First-principles data

| compound | symmetry | system | method | remark | result |
|---|---|---|---|---|---|
| ordered Na<sub>0.5</sub>Li<sub>0.5</sub>NbSe<sub>2</sub> | P-3m1 | - | PET-MAD-S 1.6 (machine-learned potential) | - | bulk modulus 68 GPa |
| Nb<sub>3</sub>Sb<sub>2</sub>Te<sub>5</sub> | I-43m | Sn-for-Sb substitution (Sn<sub>Sb</sub>), 1-in-8 replacement | PBEsol | doubtful | net spin moment of the cell 0.123 μB; largest spin moment on one atom 0.017 μB |
| Ta2Nb4As3P3 | Cm | neutral Ta vacancy (next to 2 As and 4 P), 36-atom cell | r²SCAN+SOC | - | density of states within about 0.4 eV of the Fermi level 0.370 states/eV per atom |
| AlSc<sub>5</sub>Mg<sub>4</sub>(1 1 0) | P4/mmm | 5.0 Å thick film | r2SCAN | - | work function 3.68 eV |
| Ga<sub>2</sub>InTeSe<sub>2</sub> | P3m1 | neutral Ga-site vacancy (V<sub>Ga</sub>) (next to 1 In and 3 Te), relative to the pure elements, supercell of 48 atoms | MS0 | doubtful: it includes the strain energy of another functional's geometry | defect formation energy 2.01 eV |
| Cr4InAlC2 | P-6m2 | - | PBEsol | without LO-TO splitting | top optical phonon 686 cm⁻¹ |
| PdCoP(1 0 0) | P4/nmm | 7.1 Å thick film | HSE06 | doubtful | density of states within about 0.2 eV of the Fermi level 0.309 states/eV per atom |
| Al<sub>2</sub>Pt<sub>7</sub>Ca<sub>3</sub> | C2/m | neutral Pt-site vacancy (V<sub>Pt</sub>) (7-fold site), relative to the pure elements, supercell of 36 atoms | HSE06 | doubtful: it includes the strain energy of another functional's geometry | defect formation energy 2.55 eV |
| Ni<sub>2</sub>RhRu(1 0 0) | I-4m2 | 7.2 Å thick film | HSE12s | - | density of states within about 0.2 eV of the Fermi level 0.773 states/eV per atom |
| Co<sub>3</sub>ZrSc<sub>2</sub>(1 0 1) | P4/mmm | 11.8 Å thick film | PBEsol+DMFT | - | largest lasting moment of a d shell in the paramagnet 0.466 μB; largest instantaneous moment of a d shell 1.491 μB; mass enhancement of the quasiparticles 1.631 |
| Fe<sub>3</sub>VTa<sub>2</sub> | P6<sub>3</sub>/mmc | neutral Ta-site vacancy (v<sub>Ta</sub>), 36 atoms/cell | r2SCAN | doubtful | mean outward shift of the defect site's first shell of neighbours -0.024 Å; largest shift of a host atom 0.153 Å |
| GaAg<sub>3</sub>Mg<sub>4</sub> | P4/mmm | Zn-for-Ag substitution (Zn<sub>Ag</sub>) (site 2 of 2), 1-in-12 replacement | SOGGA11 | doubtful | density of states within about 0.4 eV of the Fermi level 0.349 states/eV per atom |
| AgCo | P-3m1 | Au-for-Ag substitution (Au<sub>Ag</sub>) (site 3 of 3), 4.17% Au doping | PBEsol | - | lattice constant a 2.680 Å; lattice constant c 26.34 Å; mean distance from the doped site to its 12 nearest neighbours 2.756 Å; change in volume per atom 0.120 % |
| CuIrB(0 1 0) | Fdd2 | 9.9 Å thick film | r²SCAN+SOC | doubtful: it includes the strain energy of another functional's geometry | surface energy 2.01 J/m² |
| Ti<sub>2</sub>HfSiO<sub>8</sub> | Imm2 | neutral Ti-site vacancy (V<sub>Ti</sub>) (site 2 of 2), 48 atoms/cell | SCAN+rVV10 | - | calculated widest gap near the Fermi level 1.925 eV; calculated gap between filled and empty levels 0.153 eV |
| ordered Zn<sub>0.2</sub>Cd<sub>0.8</sub>Se | I-4 | - | PBEsol | - | onset of strong absorption (10 per μm) 2.337 eV; reflectance at 589 nm 25.32 %; refractive index at 589 nm 2.972; extinction coefficient at 589 nm 0.376; refractive index at 193 nm 2.046; extinction coefficient at 193 nm 1.619 |
| Al<sub>5</sub>GaNi<sub>6</sub>(0 1 0) | Cmmm | 6.1 Å thick film | r2SCAN | - | surface energy 1.75 J/m² |
| Al<sub>2</sub>MoTi(0 1 0) | Imm2 | 10.5 Å thick film | HSE06 | - | density of states within about 0.2 eV of the Fermi level 0.463 states/eV per atom |
| Be2GeSiAsP3 | P1 | - | r2SCAN | - | hole mass (harmonic mean over directions) 0.274 m_e; shear modulus (Hill average) 70.15 GPa; Young's modulus (Hill average) 167.7 GPa; energy of mixing from Be2GeSiP4 and Be2GeSiAs4 in the I-4 structure 4.252 meV/atom; Poisson's ratio (Hill average) 0.195; longitudinal speed of sound in a polycrystal 7.404 km/s |
| ZnGeO3 | Pnma | (100) surface, 10.1 Å film | MS-B86bl | doubtful: it includes the strain energy of another functional's geometry | surface energy 0.75 J/m² |
| In<sub>3</sub>AsSb<sub>2</sub> | Cm | neutral As-on-Sb antisite defect (As<sub>Sb</sub>) (next to 5 In and 1 Sb), 24 atoms/cell | PBEsol | - | mean outward shift of the defect site's first shell of neighbours -0.064 Å; largest shift of a host atom 0.243 Å |
| PuZnPd | Imma | - | LDA | - | net moment 1.85 μB per atom |
| Rh7Al | Fm-3m | Pd substituting for Rh (next to 2 Al and 10 Rh), 1 in 28 | PBEsol | - | density of states within about 0.4 eV of the Fermi level 0.992 states/eV per atom |
| Nb3Te | Pm-3n | Ga substituting for Nb, 1 in 24 | r²SCAN+D3(BJ)-ATM | doubtful | substitution energy 1.56 eV |
| Al<sub>3</sub>Ti<sub>4</sub>(0001) | P6<sub>3</sub>/m | 4.5 Å thick film | PBEsol | - | work function 4.43 eV |
| MnPd3Al4 | P4/mmm | (110) surface, 4.2 Å film | PBEsol | - | density of states within about 0.2 eV of the Fermi level 0.491 states/eV per atom; spin polarisation near the Fermi level -11.57 %; largest spin moment on one atom 3.292 μB |
| SnCs<sub>2</sub>Cl<sub>4</sub>I<sub>2</sub> | I4/mmm | - | PET-OMAD-S (machine-learned potential) | - | energy of formation -1.40 eV per atom |
| Ga<sub>3</sub>Ni<sub>2</sub>Ca<sub>3</sub> | P2<sub>1</sub>/m | - | r2SCAN | - | density of states within about 0.4 eV of the Fermi level 0.584 states/eV per atom |
| Ni<sub>5</sub>Ru(0 1 0) | Pmmn | 7.5 Å thick film | HSE06 | - | density of states within about 0.2 eV of the Fermi level 0.175 states/eV per atom; spin polarisation near the Fermi level -16.51 %; largest spin moment on one atom 1.659 μB |
| CoInSb | F-43m | neutral In-site vacancy (V<sub>In</sub>), relative to the pure elements, supercell of 24 atoms | LDA | doubtful: it includes the strain energy of another functional's geometry | defect formation energy 1.66 eV |
| WNb<sub>2</sub>ZrN<sub>4</sub> | P3m1 | - | r2SCAN | - | density of states within about 0.4 eV of the Fermi level 0.300 states/eV per atom |
| In3AlP3As | Pmm2 | neutral As vacancy, 32-atom cell, from the pure elements | r2SCAN | - | defect formation energy 2.65 eV |